Simulation summary

ωB97M-V//ωB97X-D3(BJ) gives the reactant complex of the gas-phase ligand exchange MoI4 + SiH(CH3)3 → MoHI3 + SiI(CH3)3 (triplet) (remark: not checked against measurements) a H − H(separated reactants) at 298 K of -40.8 kJ/mol.
PBE0-D3(BJ)//ωB97X-D3(BJ) gives an intermediate minimum on the potential energy surface for the gas-phase oxidative addition IrCl₃ + SiH₂Cl₂ → IrH(SiHCl₂)Cl₃ (triplet, with both the old and the new bonds) (remark: not checked against measurements; strong spin-orbit coupling is left out) a H − H(separated reactants) at 298 K of -83.2 kJ/mol.
ωB97M-V//ωB97X-D3(BJ) (ωB97X-V for some structures) predicts that the product complex of the gas-phase ligand exchange MoO2(C2H5)Cl + Zn(C2H5)2 → MoO2(C2H5)2 + Zn(C2H5)Cl (singlet) (remark: not checked against measurements) has a H − H(separated reactants) at 298 K of -107.3 kJ/mol.
PW6B95-D3(BJ)//ωB97X-D3(BJ) predicts that the reactant complex of the gas-phase reaction HfCp2Cl2 + cyclo[OSiH2OSiH2OSiH2] → Hf(OSiH2OSiH2OSiH2(cyclo[CHCHCHCHCH]))CpCl2 (singlet; second reactant: a molecular model of a siloxane ring of three Si; surface modeled: silica) (remark: not checked against measurements) has a H − H(separated reactants) at 298 K of -33.8 kJ/mol.
PBE0-D3(BJ)//ωB97X-D3(BJ) predicts that the reactant complex (RC) of the protolysis InF₃(g) + PH₃(g) → In(PH₂)F₂(g) + HF(g) (singlet) (remark: not checked against measurements) has a H − H(separated reactants) at 298 K of -86.5 kJ/mol.
PBE0-D3(BJ)//ωB97X-D3(BJ) predicts that the Nb(CH₃)₂F₃···Al(CH₃)₂F product complex formed by gas-phase ligand exchange between Nb(CH₃)F₄ and Al(CH₃)₃ (singlet) (remark: not checked against measurements) has a H − H(separated reactants) at 298 K of -130.8 kJ/mol.
PBE0-D3(BJ)//ωB97X-D3(BJ) predicts that the product complex of the gas-phase ligand exchange IrF6 + Al(N(CH3)2)3 → Ir(N(CH3)2)F5 + Al(N(CH3)2)2F (quartet) (remark: not checked against measurements; spin-contaminated; strong spin-orbit coupling is left out) has a H − H(separated reactants) at 298 K of -588.4 kJ/mol.
r2SCAN-D4//ωB97X-D3(BJ) gives the InH₂Cl···SiH₃Cl product complex formed by gas-phase ligand exchange between InHCl₂ and SiH₄ (singlet) (remark: not checked against measurements) a H − H(separated reactants) at 298 K of -7.9 kJ/mol.
PW6B95-D3(BJ)//ωB97X-D3(BJ) gives the post-reaction adduct of the gas-phase exchange reaction IrCl(CO)₃ + Al(N(CH₃)₂)3 → Ir(N(CH₃)₂)(CO)₃ + Al(N(CH₃)₂)2Cl (singlet) (remark: not checked against measurements) a H − H(separated reactants) at 298 K of -167.3 kJ/mol.
PW6B95-D3(BJ)//ωB97X-D3(BJ) predicts that the product complex of the gas-phase ligand exchange ReF6 + Zn(C2H5)2 → Re(C2H5)F5 + Zn(C2H5)F (doublet) (remark: not checked against measurements; strong spin-orbit coupling is left out) has a H − H(separated reactants) at 298 K of -151.7 kJ/mol.
r2SCAN-D4//ωB97X-D3(BJ) gives the reactant complex of the gas-phase oxidative addition Ir(C2H4)(acac) + SiH2Cl2 → IrH(SiHCl2)(C2H4)(acac) (singlet; acac: acetylacetonate) (remark: not checked against measurements) a H − H(separated reactants) at 298 K of -200.7 kJ/mol.
ωB97M-V//ωB97X-D3(BJ) gives the reactant complex (RC) for the ligand-exchange reaction TaH₃Cl₂ + SiH₄ → TaH₄Cl + SiH₃Cl in the gas phase (singlet) (remark: not checked against measurements) a H − H(separated reactants) at 298 K of -8.9 kJ/mol.